Simulation summary

crystal & symmetry & case & functional & density of states within about 0.2 eV of the Fermi level [states/eV per atom] & mean Fermi velocity [10⁵ m/s] & spin polarisation near the Fermi level [%] & largest spin moment on one atom [μB] \\
\hline
GdNiO2 (gadolinium nickel oxide) & P4/mmm, #123 & 8 GPa & PBEsol & 0.339 & 4.573 & -4.49 & 6.846 \\